Simulation summary

Compound, Symmetry, Case, Functional, Remark, Result
Hg3Zn4S7, "I-4m2, tetragonal", "substitutional chlorine on the sulfur site (ClS) (site 2 of 4), 1 in every 14 substituted", DFT-r2SCAN, -, ΔE_sub 0.6 eV
H6AlO4I, C2/c, "Sn substituting for Al, 1 in 4", DD-PBE0, -, calculated electronic gap between occupied and empty levels 3.247 eV; total magnetization of the cell 1 Bohr magnetons; maximum site-projected spin moment 0.258 Bohr magnetons
HfAu2Zn, "Fm-3m, cubic", -, DFT-PBEsol, -, formation energy per atom -0.5 eV/atom
germanium diselenide, "I-42d, tetragonal", "substitutional cobalt on the germanium site (CoGe), 1 in every 10 substituted", DFT-r2SCAN, -, a 5.929 Å; unit-cell parameter c 9.467 Å; average distance from the dopant site to its 4 nearest neighbors 2.276 Å; volume change per atom -1.689 %
Fe2Co5Si, Pbam, -, DFT-r2SCAN, -, total magnetic moment per atom 1.7 μB per atom
GaSe2, "P-1, triclinic", "2D sheet, 1 monolayer", rVV10, -, electron affinity (EA) 4.2 eV
Al7P6As, "R3m, rhombohedral", "neutral phosphorus vacancy (VP) (site 5 of 6), 56-atom host supercell, chemical potentials taken from the elemental phases", DFT-r2SCAN, -, defect formation enthalpy ΔH_f 4.5 eV
Hf3Zr3MnSn2, "P31m, trigonal", "neutral manganese antisite on the zirconium site (MnZr), 27-atom host supercell, chemical potentials taken from the elemental phases", DFT-HSE06, doubtful: it includes the strain energy of another functional's geometry, defect formation enthalpy ΔH_f -1.6 eV
Ca6S5, C2/m, "(010) surface, 11.9 Å film", DFT-PBEsol, -, surface energy γ 1.0 J/m^2
TiHf2NbC4, R3m, "(11-20) surface, 4.8 Å film", HSEsol, -, average DOS within approximately ±0.2 eV of the Fermi level 0.303 states/eV per atom
MgSnO2, "Aem2, orthorhombic", "neutral magnesium vacancy (VMg), 32-atom host supercell, chemical potentials taken from the elemental phases", PET-MAD-S 1.6+D3(BJ) (machine-learned potential), -, defect formation enthalpy ΔH_f 4.6 eV
Ga4NPAs2, I-42m, "(100) surface, 5.3 Å film", DFT-r2SCAN, -, surface energy γ 1.1 J/m^2
AgCuGeSe3 (010), "Cc, monoclinic", 6.0 Å thick film, DFT-r2SCAN, -, vacuum work function 5.4 eV
ordered Ni4PdAl2.5Ga0.5, "I4/mmm, tetragonal", -, DFT-PBEsol, -, average DOS within approximately ±0.4 eV of the Fermi level 0.417 states/eV per atom; enthalpy of mixing ΔH_mix from the P4/mmm end members Ni4PdAl3 and Ni4PdGa3 -6.784 meV atom⁻¹
TiAg3Zn12, P4/mmm, "Au substituting for Ag (site 1 of 2), 1 in 6", PET-MAD-S 1.6 (machine-learned potential), -, ΔE_sub -0.5 eV
Zr6C2N, "P4_2/mnm, tetragonal", -, DFT-PBEsol, without LO-TO splitting, ω_max(Γ) 603 cm⁻¹
Au2Cu2Sn (100), "P4/mbm, tetragonal", 6.9 Å thick film, DFT-r2SCAN, doubtful, average DOS within approximately ±0.2 eV of the Fermi level 0.369 states/eV per atom
LaRu2Ge2, I4/mmm, "(100) surface, 6.4 Å film", DFT-HSE06, -, vacuum work function 4.1 eV
CaCu2GeSe4 (100), "I-42m, tetragonal", 12.2 Å thick film, DFT-PBEsol, -, surface energy γ 0.6 J/m^2
Nb15Ru, Pm-3m, "neutral Nb vacancy (site 2 of 4), 32-atom cell, Nb-rich", r2SCAN+D3(BJ), -, defect formation enthalpy ΔH_f 2.4 eV
LaY2ScP4, "P2/m, monoclinic", "substitutional tin on the phosphorus site (SnP) (next to 1 La, 2 Sc and 3 Y), 1 in every 16 substituted", mBEEF, -, average DOS within approximately ±0.4 eV of the Fermi level 0.201 states/eV per atom
CaLa2HfO6, P21/c, "(010) surface, 11.9 Å film", BEEF-vdW, -, calculated bandgap 3.0 eV
HfTa2WC4, "R3m, rhombohedral", "substitutional zirconium on the tantalum site (ZrTa) (site 3 of 4), Zr doping level: 6.25%", DFT-r2SCAN, "doubtful: the cells may differ in a second way, such as a distortion that only some of them made, so their differences needn't come from the stated change", average DOS within approximately ±0.4 eV of the Fermi level 0.263 states/eV per atom
Ag3CuZn12, "P4/mmm, tetragonal", "substitutional cadmium on the zinc site (CdZn) (site 2 of 5), Cd doping level: 8.33%", MVS, -, average DOS within approximately ±0.4 eV of the Fermi level 0.243 states/eV per atom